Simulation summary

When the reaction O-H* + MoCl5 → O-MoCl4* + HCl at a full inhibitor layer of (dimethylamino)trimethylsilane (bound by SiMe3(NMe2) + H* → SiC3H9* + C2H7N; 0.7 per nm²) on methylated a-SiO<sub>2</sub> slab modeling SiOCH, bearing 2.8 Si-CH<sub>3</sub> groups and 1.4 OH groups per nm² (surface cell area 1.45 nm², p = 10 Pa) is calculated with transition-state theory on optB88-vdW//r2SCAN+rVV10 (remark: not checked against measurements; one patch of a glass that a learned potential made; the slab may have a lower form; with estimated vibrations), the lg(r<sub>net</sub> / s⁻¹) per site, competing pathways excluded, T = 250 °C is -14.5, the lg(r<sub>net</sub> / s⁻¹) per site, competing pathways excluded, T = 400 °C is -11.5 and the lg(r<sub>net</sub> / s⁻¹) per site, competing pathways excluded, T = 550 °C is -9.6. When an O atom (bonded to 2 Ga; 2.94 Å from the defect) at interstitial H (charge -1; as H on metal; nearest metals In at 1.7 Å, Ga at 3.1 Å, Ga at 3.5 Å, Zn at 3.7 Å and Ga at 3.7 Å) in amorphous InGaZnO4 of low density (5.24 g/cm³) is calculated with DFT-r2SCAN (remark: such values missed their lab check; a learned potential made the glass; usually not the lowest form at this charge), the ¹⁷O quadrupolar coupling constant C_Q is -6.19 MHz and the EFG asymmetry parameter η is 0.34.